First-principles data

Cu3VO5 (P2/c) | r²SCAN+U | cell volume per atom 12.3 Å³ per atom
Zr2GeO2 (P-1) | r²SCAN | cell volume per atom 15.0 Å³ per atom
MgFe<sub>8</sub>Ga<sub>2</sub>TiO<sub>16</sub> (No. 122) | r²SCAN+U | ΔH<sub>f</sub> -1.98 eV per atom
ZnMn2S3 (Cmc21), (110) surface | r²SCAN | specific surface energy 0.53 J/m²
cubic rubidium hexaiodotellurate | r²SCAN+rVV10 | magnetization M 0.00 μ_B/atom
HfMnZn2 (P21/m), compare: mixture | RPBE against the same mixture relaxed again | E<sub>RPBE</sub>(compound) − E<sub>RPBE</sub>(competing-phase mixture) -18 meV atom⁻¹
B<sub>5</sub>AsN<sub>4</sub> (No. 4) | r²SCAN+rVV10 | density 3.17 g cm⁻³ | formation energy ΔE<sub>cp</sub> relative to the most competing phases 64 meV atom⁻¹ | E<sub>coh</sub> per atom 6.46 eV per atom
LaGeP<sub>2</sub> (No. 12) | r²SCAN+rVV10 | cell volume per atom 21.8 Å³ per atom
ErMnRu<sub>2</sub>B<sub>4</sub> (No. 187) | r²SCAN | B<sub>0</sub> 164 GPa
MoRu3 (P63/mmc), (10-13) surface | r²SCAN | work function 4.42 eV
SiN<sub>2</sub>O<sub>7</sub> (No. 7) | r²SCAN+rVV10 (remark: the magnetic order is undecided) | max. atomic moment 0.58 μB | J<sub>s</sub> 0.00 T | FM stabilisation energy against the most favourable competing order 0.0 meV per magnetic atom
CsAg<sub>2</sub>F<sub>6</sub> (No. 97) | r²SCAN | B<sub>0</sub> 45 GPa